Simulation summary

At the LDA level, vacancy-compensated, anion-doped Pca2₁ ZrO$_2$ with N on 3.12% of anion sites and 1.56% of O sites empty ((111)-oriented film under -2% in-plane biaxial strain, Zr$_{32}$O$_{61}$N$_2$ cell, homogeneous switching through the tetragonal structure) (remark: not checked against measurements) shows a ferroelectric switching energy barrier of 26.4 meV per formula unit, an energy difference between the reversed and initial states at fixed dopant positions of 17.3 meV per formula unit and a c-axis spontaneous polarization, half the polarization change on switching of 53.3 μC/cm². At the PBEsol level, polar orthorhombic (Pca21) ZrO$_2$ with Ga on 6.25% of the cation sites and compensating vacancies on 1.56% of the O sites ((111) film, -1% biaxial strain, one Zr$_{30}$Ga$_2$O$_{63}$ SQS, lowest-barrier unconstrained switching path found, 32 f.u.) (remark: not checked against measurements; the polar phase is strongly distorted) shows a ferroelectric switching energy barrier of 18.0 meV per formula unit. At the HSE06 on r2SCAN+rVV10 geometries level, wurtzite-structure GaN containing 12.5 at.% strontium and 12.5 at.% hafnium relative to total cations (no applied stress, one quasirandom Ga$_{36}$Sr$_6$Hf$_6$N$_{48}$ supercell, lowest-energy route found for polarity inversion of 48 f.u., path unconstrained) (remark: not checked against measurements) shows a ferroelectric switching energy barrier of 61.1 meV per formula unit. According to PBEsol, N,H-codoped polar orthorhombic HfO$_2$ (Pca2_1) with N on 3.12% and H on 3.12% of the anion sites (mechanically free Hf$_{32}$O$_{60}$N$_2$H$_2$ cell, single-domain switching by way of Pbcm, oxygen traversing the cation layers) (remark: not checked against measurements) has a ferroelectric switching energy barrier of 161.0 meV per formula unit, an energy difference between the reversed and initial states at fixed dopant positions of 13.8 meV per formula unit and a c-axis spontaneous polarization, half the polarization change on switching of 66.2 μC/cm².